Calculated properties

DFT-HSE06 gives a (001) film of LaCuIn2 (thickness ≈ 11 Å, indices referred to the ordered cell, Cd substituted for the outermost In) a density of electronic states g(E) within roughly 0.2 eV on either side of the Fermi level of 0.561 states/eV per atom.